Calculated properties

According to HSE06 on r2SCAN geometries, a Zn atom (bonded to 4 O at 1.95 to 2.09 Å) in amorphous Ga-Zn-O with Ga:Zn = 1:5 (quenched, defect-free, sample ID 4) (remark: such values missed their lab check; a learned potential made the glass; the sign means little, as η is near 1) has a C_Q(⁶⁷Zn) of 8.3 MHz.

According to LAK on r2SCAN geometries, a Zn atom (bonded to 4 O; 3.84 Å from the defect) at interstitial H (charge +1; as a hydroxyl; nearest metals Zn at 2.4 Å, Zn at 2.4 Å, Zn at 2.5 Å, Zn at 2.8 Å and Zn at 2.8 Å) in amorphous In-Zn-O with In:Zn = 1:5 (remark: such values missed their lab check; a learned potential made the glass) has a C_Q(⁶⁷Zn) of -12.1 MHz.

According to HSE06 on r2SCAN geometries, a Zn atom (bonded to 5 O; to 4 O without the defect; 2.58 Å from the defect) at interstitial H (charge -1; as a hydroxyl; nearest metals Ga at 2.5 Å, Zn at 2.6 Å, Zn at 2.8 Å, Zn at 2.8 Å and Ga at 3.1 Å) in amorphous Ga-Zn oxide (Ga:Zn = 1:1) (remark: such values missed their lab check; a learned potential made the glass; metals trap two of the electrons; includes a lasting rearrangement of the glass) has a C_Q(⁶⁷Zn) of 28.0 MHz.

According to LAK on r2SCAN geometries, a Zn atom (bonded to 4 O; 3.67 Å from the defect) at an O vacancy with one H 3.9 Å away (charge -1; as H on metal; the missing O was bonded to 4 Zn; the metals nearest to the vacant site are Zn at 1.6 Å, Zn at 1.8 Å, Zn at 1.9 Å, Zn at 2.1 Å and Zn at 2.9 Å) in amorphous Ga-Zn oxide (Ga:Zn = 1:2) (remark: such values missed their lab check; a learned potential made the glass; it may ionize in a larger cell; metals trap two of the electrons, and in HSE06 such forms are almost never as stable as charge +1) has a C_Q(⁶⁷Zn) of 14.7 MHz.